{"formula": "4H-SiC", "sg": "P63mc", "case": "interstitial P atom (P_i), 4H, q = +1", "xc": "r2SCAN", "on-site force constant of P (softest direction) [eV/Å²]": 17.7, "on-site force constant of P (intermediate direction) [eV/Å²]": 28.2, "on-site force constant of P (stiffest direction) [eV/Å²]": 42.5}